At the AM05 level, NbSnBa$_2$O$_6$ in P4/mmm (remark: doubtful) shows a density of states within about 0.2 eV of the Fermi energy of 0.313 states/eV per atom.
According to PW91, Ru$_6$Ge$_2$Si in P$\bar{6}$ (+0.5% biaxial strain in the (0001) plane) has a density of states within about 0.2 eV of the Fermi energy of 0.841 states/eV per atom, a strain energy E$_s$ of 0.663 meV per atom and a ⟨σ$_∥$⟩ (tension positive) of 1.790 GPa.
According to DFT-PBEsol, FeSe in P6$_3$/mmc (+1.5% uniaxial strain along [1-100]) has a density of states within about 0.2 eV of the Fermi energy of 1.050 states/eV per atom, an average Fermi velocity of 2.714 10⁵ m/s, a spin polarisation in the vicinity of the Fermi level of -36.76 %, a largest on-site spin moment of 1.778 μB, a strain energy E$_s$ of 1.114 meV per atom and a uniaxial tensile stress (negative in compression) of 1.575 GPa.
At the PW91 level, a nanosheet of VWSe$_2$Te$_2$ (+6% uniaxial strain along a shortest lattice vector) shows a density of states within about 0.2 eV of the Fermi energy of 0.561 states/eV per atom.
According to DFT-PBE, NiPtSi$_2$ in Pmn2$_1$ (+2.4% uniaxial strain along [100]) has a density of states within about 0.2 eV of the Fermi energy of 0.255 states/eV per atom.
At the rev-vdW-DF2 level, Sc$_2$LiNaTe$_4$ in P4/mmm (remark: doubtful) shows a density of states within about 0.2 eV of the Fermi energy of 0.190 states/eV per atom.
At the DFT-r2SCAN level, DyNiSb in F-43m shows a density of states within about 0.2 eV of the Fermi energy of 2.439 states/eV per atom, an average Fermi velocity of 0.347 10⁵ m/s, a spin polarisation in the vicinity of the Fermi level of -97.28 % and a largest on-site spin moment of 4.914 μB.
According to rSCAN, TaNbTi$_2$Si$_4$ in Pmmm (-0.8% biaxial strain in the (010) plane) (remark: doubtful: the k-mesh, or the interpolation on it, may be too coarse) has a density of states within about 0.2 eV of the Fermi energy of 0.457 states/eV per atom.
At the PBE+D3(BJ) level, NbMoSe$_4$ in P$\bar{6}$m2 (at 2 GPa) shows a density of states within about 0.2 eV of the Fermi energy of 0.455 states/eV per atom.
At the DFT (LDA) level, Fe3NiB2 in Fmm2 shows a density of states within about 0.2 eV of the Fermi energy of 0.831 states/eV per atom, a spin polarisation in the vicinity of the Fermi level of -18.98 % and a largest on-site spin moment of 1.923 μB.
At the DFT (LDA) level, TiScN$_2$ in P4/mmm (at 5 GPa) shows a density of states within about 0.2 eV of the Fermi energy of 0.272 states/eV per atom and an average Fermi velocity of 6.914 10⁵ m/s.
According to DFT-PBE, L12 PtFe$_3$ has a density of states within about 0.2 eV of the Fermi energy of 1.036 states/eV per atom, an average Fermi velocity of 2.954 10⁵ m/s, a spin polarisation in the vicinity of the Fermi level of -72.47 % and a largest on-site spin moment of 2.739 μB. Experiment gives it an ordered moment of 2.7 μB (ordered fcc, for Fe).